At the Meep, on r2SCAN level, La4Ni3O10 in I4/mmm shows a contrast of the mask's dense lines of 100 % and a mask's difference in best focus between two pitches of 12.3 nm.

At the Meep, on r2SCAN level, UNi8 in I4/mmm shows a contrast of the mask's dense lines of 92.7 % and a mask's difference in best focus between two pitches of 10.4 nm.